Calculated properties

The band of the Si-H stretch of SiH bonded to three Si (one mode per cell) at the reacting site before the step Si-H* + BCl3 → Si-BCl2* + HCl on dimerized Si(100) slab (2×1 reconstruction, one terminal H per dimer atom) (A_cell = 1.2 nm²) was studied in PBEsol (remark: not checked against measurements), where its infrared intensity per cell for polarization perpendicular to the surface equals 13 km/mol.
The (Mg_Si–P_Si) defect complex in α-quartz silicon(IV) oxide (space group P3221) (charge 0, spin 1/2, about C1 symmetry, nucleus: Si with 4 O at 1.58 to 1.64 Å, 4.02 Å from the atom with the most spin) was studied in r2SCAN on HSE06 geometries (remark: HSE06, which gave the structure, may spread the hole too far), where its atomic spin population (Voronoi partitioning) equals 0.000 electrons.
Within rev-vdW-DF2//r2SCAN+rVV10, the reaction In* + 3 F* + HBr(g) → In vacancy + InF2Br(g) + HF(g) at a top In atom (originally bonded to 3 O and 3 F) on fluorinated bixbyite In2O3(111), F areal density 3.4 × 10¹⁴ cm⁻² (A = 1.78 nm² per surface cell) (remark: r2SCAN+rVV10 missed its lab check on which materials etch) is found to have an energy change of the overall reaction per etched atom of 4.68 eV.
Within rev-vdW-DF2 on r2SCAN+rVV10 geometries, the reaction Si-O + NH3 → Si-NH2 + H-O of one molecule with one Si-O bond in amorphous organosilicate dielectric (SiCOH) with a CH2 bridge fraction of 0.25 (model composition Si32C16O48H32) (one bond chosen as representative, 1.62 Å long, coordination 4 O at the attacked Si and 2 Si at the leaving O, angle at that O 144°) (remark: barely checked against measurements; the glass is a bond-switching model; probably about 0.2 eV too low, to judge by coupled cluster on molecules) is found to have a TS energy (relative to the isolated molecule and bare glass) of 1.92 eV and an activation energy Ea from the lowest-energy pre-reaction state at the bond of 1.97 eV.
The Ru impurity on the (111) surface of cubic copper (space group Fm-3m) (vicinal (332) face without reconstruction, 11.7 Å terraces separated by close-packed B ledges (triangular microfacets), one Ru solute per 7.6 Å of ledge, replacing an outermost-layer Cu atom at the foot of the ledge) was studied in PBEsol, where its height relative to the unrelaxed step edge equals -2.05 Å, its lateral distance from the unrelaxed step edge (positive towards the lower terrace) equals 0.78 Å and its minimum Ru-Cu distance equals 2.50 Å.
gaseous WO2Cl2 (name: dichlorodioxotungsten) was studied in binary-encounter-Bethe (BEB) theory on Hartree-Fock orbitals with an ωB97M-V threshold (remark: not checked against measurements; Hartree-Fock's electronic state may differ from DFT's), where its total electron ionization (EI) cross-section maximum equals 11.7 Å² and its energy of the electron-impact ionisation cross-section maximum equals 85 eV.
Within r2SCAN-D4/SMD//B3LYP-D4, the aqueous cleavage of the Si-Cl bond of Si(OSiH3)2(OH)-Cl (a cluster model of SiO2 with leftover Cl) by acid hydrolysis with H3O⁺ (3 additional explicit water molecules, 1 M etchant, associative mechanism) (remark: this method missed its lab check; probably too high, as the hydronium must stay beside the bond) is found to have a G(reactant complex) − G(separated reactants) at 25 °C of 32.0 kJ/mol, an activation free energy from the separated reactants to the first transition state (Si–O bond formation) at 25 °C of 65.8 kJ/mol, a G_rel of the intermediate (adduct, 25 °C, separated reactants as reference) of 56.9 kJ/mol, a ΔG(TS2, Si–Cl cleavage + H transfer) vs. separated reactants at 25 °C of 64.5 kJ/mol and a ΔG of the product complex vs. separated reactants (25 °C) of 22.2 kJ/mol.
bond cleavage in isolated Mg(O2CH)2⁻ giving Mg(O2CH)⁻ + O2CH was studied in ωB97M-V//ωB97X-D3(BJ) (remark: not checked against measurements; the ion is at best metastable), where its energy change on dissociation at 0 K equals 4.55 eV.
Within PBEsol with spin–orbit coupling + Landauer transport, the hcp-Re (21-34) twin GB (remark: the same calculation in r2SCAN missed its lab check) is found to have a specific resistance of 1.49 fΩ m², an average probability of electron reflection of 59.5 % and a Landauer–Büttiker conductance per unit area of 0.3998 ×10¹⁵ S/m².
Within PBEsol ΔSCF on r2SCAN+rVV10 geometries, a surface Ru atom (bonded to 3 H and 9 Ru; level with the surface's top heavy atom; one of 16 alike) of Ru(0001), with a full layer of H in fcc hollows is found to have a Ru 3d5/2 core-electron binding energy (CEBE) from EF on a scale anchored to one measured line of 279.76 eV and a Ru 3d5/2 binding energy shift relative to the substrate peak of -0.23 eV.
Within LAK on r2SCAN geometries, an O atom (bonded to 2 In and 1 Ga; 2.49 Å from the defect) at interstitial H (charge -1; as a hydroxyl; nearest metals Zn at 2.1 Å, Ga at 2.3 Å, Ga at 2.5 Å, In at 2.9 Å and In at 3.2 Å) in melt-quenched amorphous InGaZnO4 (quench rate 270 K/ps) (remark: such values missed their lab check; a learned potential made the glass; metals trap two of the electrons, and in HSE06 such forms are almost never as stable as charge +1; includes a lasting rearrangement of the glass) is found to have a ¹⁷O quadrupolar coupling constant C_Q of 4.84 MHz.
CH4* on Al/Ni-terminated NiAl(110) precovered with 12.8 Al*/nm² (lateral cell area: 0.94 nm²) was studied in rev-vdW-DF2, where its q_ads (Bader) equals -0.03 e, its work function shift upon adsorption equals -0.01 eV and its maximum harmonic vibrational wavenumber of the adsorbate equals 3053 cm-1.